Simulation summary

## TaWGeSi3 (Amm2), (010) surface, 9.2 Å film
GGA-PBEsol results
D(E) averaged from about 0.2 eV below to about 0.2 eV above EF: 0.578 states/eV per atom